Calculated properties

With MACE-MPA-0 (machine-learned potential), we obtain for In₂AlGaP₃As (space group Pmm2) a mixing energy relative to In₂Al₂P₃As and In₂Ga₂P₃As in the Pmm2 structure of 5.355 meV/atom.